Simulation summary

formula & space group & theory & remark & result \\
\hline
monoclinic Ru$_2$ZrO$_6$ & #14 & r2SCAN meta-GGA & - & energy of formation -1.96 eV/atom \\
pyrochlore Ti$_2$Y$_2$O$_7$ & #227 & r2SCAN meta-GGA & - & net moment 0.00 μB/atom \\
hexagonal Ni$_6$FeB$_3$ & #186 & DFT (PBEsol) & the magnetic order is undecided & largest atomic moment 1.59 μB; magnetisation 0.27 T; size of the spin polarisation at Fermi level 18 %; lead of parallel spins over the best other order 3 meV per magnetic atom \\
triclinic RuCu$_6$O$_8$ & #2 & r2SCAN meta-GGA & the magnetic order is undecided & net moment 0.00 μB/atom \\
cubic HgSe$_2$(110) slab & #205 & r²SCAN+rVV10 & - & surface energy 0.38 J/m2 \\
rhombohedral Fe$_6$SeO$_{12}$ & #148 & r2SCAN meta-GGA & - & volume 9.9 Å³/atom \\
orthorhombic SnPdGe & #31 & DFT (PBEsol) & - & net moment 0.00 μB/atom \\
trigonal Te$_2$SeO$_9$(01$\bar{1}$4) slab & #165 & r²SCAN+rVV10 & - & surface energy 1.32 J/m2 \\